Simulation summary

According to hybrid DFT (HSE06), a Si dangling bond (backed by two Si and one O) with added F near the interface of Al-doped HfO2/SiO2 on Si(001) (0.6 Å beneath the top (001) surface of Si in contact with SiO₂, interface 1) (remark: one site in one model; shallow levels aren't counted; a lower structure may be missing) has a thermodynamically stable charge state across the entire band gap of Si of 0.00 e. According to DFT (r2SCAN), Ge_Si in the vicinity of the Si₄O₅N₂/Si(001) interface (interface 2, depth 1.4 Å into a-Si₄O₅N₂, CN(N) = 1, CN(O) = 3) (remark: one site in one model; shallow levels aren't counted) has a thermodynamically stable charge state across the entire band gap of Si of 0.00 e. According to DFT (r2SCAN), O interstitial near the SiO₂–Si(111) interface (depth of 6.2 Å in amorphous SiO₂ from interface 1, 2 Si neighbor(s) in charge state 0, 2 Si neighbor(s) in charge state -2) (remark: one site in one model; shallow levels aren't counted; includes a wider rearrangement of the stack; its depth differs with its charge) has a thermodynamically stable charge state across the entire band gap of Si of -2 e. At the DFT (r2SCAN) level, interstitial O near the interface of Hf0.5Zr0.5O2/SiO2 on Si(001) (0.6 Å into the Si from interface 1, the upper (001) face of Si against SiO2, bonded to 2 Si at charge 0, bonded to 2 Si at charge -2) (remark: one site in one model; shallow levels aren't counted; the defect moves or rebonds away from this site) shows a thermodynamically stable charge state across the entire band gap of Si of 0.00 e. According to hybrid DFT (HSE06), O vacancy close to the Si(001)/HfO₂ interface (depth 1.1 Å into a-HfO₂ above interface 1, the upper Si(001) face) (remark: one site in one model; shallow levels aren't counted) has a thermodynamically stable charge state across the entire band gap of Si of 0.00 e. At the HISS level, interstitial H near the interface of Si2N2O on Si(001) (0.4 Å into the amorphous Si2N2O from interface 2, bonded to 1 N at charge +1, bonded to 1 N at charge -1) (remark: one site in one model; shallow levels aren't counted) shows a thermodynamically stable charge state across the entire band gap of Si of 1 e.